Simulation summary

With r2SCAN, we obtain for MgSi$_2$P$_2$S$_2$ in Fdd2, orthorhombic a mass per unit volume of 2.38 g/cc, a decomposition energy ΔE$_d$ (compound minus competing phases) of 24 meV atom⁻¹ and an energy of cohesion of 4.11 eV/atom.